Task: estimate the B2GP-PLYP-D3(BJ)//ωB97X-D3(BJ) result for gaseous AsHF2 (name: difluoroarsine).
Answer: vertical ionisation energy (VIE) 11.26 eV

Q: What does ωB97M-V on a saddle from the learned potential OrbMol-v2 give for gas-phase silyl group transfer between WOCl4 and Si2H6 producing WO(SiH3)Cl3 and SiH3Cl (remark: not checked against measurements; DFT didn't confirm this saddle)?
A: The singlet TS electronic energy with respect to the isolated reactants is 126.4 kJ mol⁻¹.